| Compound | Case | Functional | Remark | Free-surface segregation energy from a substitutional site in bulk Mo (negative if bound) (solute at its most stable site on either fracture surface) [eV] |
|---|---|---|---|---|
| Fe at the Σ3 (111)[1-10] symmetric tilt grain boundary in bcc Mo | one solute atom per 0.69 nm² | r2SCAN meta-GGA | not checked against measurements | -0.62 |